Computed values

- tetragonal MgMnGe(0 0 1) surface (P4/nmm, tetragonal): RPBE adsorption energy of H by RPBE 0.36 eV, adsorption energy of N by RPBE 0.81 eV, adsorption energy of H less that of N by RPBE -0.44 eV
- orthorhombic DyPdCd2(1 3 1) surface (Cmcm, orthorhombic): r²SCAN work function 3.71 eV
- orthorhombic Ca2MgSb2 (Pnma, orthorhombic): r2SCAN+rVV10 density 3.93 g/cm³, energy above competing phases -13 meV/atom, cohesive energy 3.43 eV/atom
- orthorhombic Nd2Co2Ga(0 1 1) surface (Immm, orthorhombic): r²SCAN surface energy 1.07 J/m2